DFT results

compound & symmetry & case & functional & remark & result \\
\hline
Pd$_4$GeSi$_3$ & Pm & - & PET-OMat-S (machine-learned potential) & - & bulk elastic modulus 137 GPa \\
cubic PbTiO3 & Pm-3m & - & DFT (PBEsol) & - & hole conductivity effective mass (directional harmonic mean) 0.416 m₀ \\
SnPbSSe & Amm2 & -3% [100] uniaxial strain, lateral dimensions fixed & DFT-LDA & doubtful: the gap is so narrow that the bands may be inverted & electron effective mass m* 0.19 m₀ \\
LiSbS$_2$ & P3m1 & - & MACE-MPA-0 (machine-learned potential) & - & lowest zone-center optical phonon frequency (negative if imaginary) 98.48 cm^-1 \\
MoNb$_3$O$_6$ & R3 & - & DFT-LDA & doubtful: it includes the strain energy of another functional's geometry & E$_{form}$ -2.46 eV atom⁻¹ \\
Cs2HfS3 & P21/m & -1.5% uniaxial strain along [001] & DFT (PBEsol) & doubtful & hole conductivity effective mass (directional harmonic mean) 0.812 m₀ \\
Ni$_4$CoSi$_{10}$ & I4/m & under +3% shear between [001] and [100] & PET-OMat-S (machine-learned potential) & - & strain energy 2.278 meV atom⁻¹; τ$_{shear}$ 1.820 GPa \\
Si$_3$C$_2$Ge & Cm & under biaxial strain of -0.8% in the (001) plane & DFT (PBE) & - & density of states N(E) averaged over approximately E$_F$ ± 0.4 eV 0.143 states/eV per atom \\
ZnSiN2 & R3m & - & WC+SOC & - & hole conductivity effective mass (directional harmonic mean) 0.579 m₀ \\
Zr$_2$SrBaO$_6$ & Amm2 & +1% [001] uniaxial strain, lateral dimensions fixed & DFT (PBEsol) & - & electron effective mass m* 0.54 m₀ \\
ScLaS$_3$ & Pnma & (010) biaxial strain, ε$_∥$ = -2.25%, ε$_⊥$ = 0 & DFT (PBEsol) & doubtful & electron effective mass m* 0.80 m₀ \\
Bi$_2$LiAgO$_6$ & R3 & - & MACE-MPA-0 (machine-learned potential) & - & average volume per atom 13.6 Å³/atom \\
Pb2SnTiO6 & Imm2 & - & MACE-MPA-0 (machine-learned potential) & - & average volume per atom 13.6 Å³/atom \\
Nb$_4$TaHfN$_6$ & Pm & - & DFT (PBEsol) & doubtful: it relaxed to a cell whose proportions differ from the given one's by over 8% & density of states N(E) averaged over approximately E$_F$ ± 0.4 eV 0.278 states/eV per atom \\
β-silicon nitride & P6$_3$/m & starting from the P63/m structure & DFT (PBEsol) & - & ΔE relative to I-43d -83.97 meV atom⁻¹ \\
Zn$_8$S$_7$Se & P3m1 & under biaxial strain of -1.5% in the (0001) plane & DFT (PBE) & - & a 3.813 Å; lattice parameter c 25.55 Å; ρ$_{calc}$ 4.266 g/cc; mean nearest-neighbour distance 2.348 Å; shortest Zn–neighbor distance in the first coordination shell 2.340 Å; d$_{max}$ from Zn to its first coordination shell 2.467 Å \\